According to DFT-PBEsol, intergranular diffusion of Cd along the Σ5 (210)[001] symmetrical tilt boundary in fcc Cu (remark: the same calculation in r2SCAN missed its lab check; may depend on the cell's width) has a segregation energy from its most stable site in bulk Cu (negative if bound) of -0.84 eV.